Q: What does PET-OMat-S (machine-learned potential) give for a (111) slab of diamond cubic Si (19.0 Å thick hydrogen-passivated film)?
A: The surface formation energy with respect to the bulk and H2 molecules is 0.061 J/m^2.

Q: What does PET-MAD-S 1.6 (machine-learned potential) give for the (110) surface of zinc-blende SiGe (space group F-43m) (5.9 Å film, hydrogen-capped)?
A: The surface formation energy with respect to the bulk and H2 molecules is 0.318 J/m^2.

Q: What does DFT (PBEsol) give for the (0001) surface of 4H-Ge (space group P63/mmc) (6.6 Å film, hydrogen-capped)?
A: The surface formation energy with respect to the bulk and H2 molecules is 0.288 J/m^2.

Q: What does DFT (PBEsol) give for a (10-10) slab of 2H-CSi (8.0 Å thick hydrogen-passivated film)?
A: The surface formation energy with respect to the bulk and H2 molecules is 0.013 J/m^2.